{"compound": "LiCo₂Al₃O₈", "space_group": "R3m, no. 160", "method": "r2SCAN meta-GGA", "largest on-site spin moment [μ_B]": 2.860}
{"compound": "Ag₂CoGeO₄", "space_group": "Pc, no. 7", "method": "r2SCAN meta-GGA", "largest on-site spin moment [μ_B]": 2.640}
{"compound": "KNaNiF₄", "space_group": "Fmm2, no. 42", "system": "at 7.5 GPa", "method": "DFT-LDA", "largest on-site spin moment [μ_B]": 1.488}
{"compound": "HfTiV2O8", "space_group": "P2", "method": "HSE03", "largest on-site spin moment [μ_B]": 0.827}